Computed values

| formula | space group | case | method | remark | local magnetic moment of the Co defect atom, positive when parallel to the cell's total moment [μ_B] |
|---|---|---|---|---|---|
| platinum silicide (PtSi) | Pnma | Co_Si | r2SCAN | the crystal distorts easily, so it may depend on the cell | 1.78 |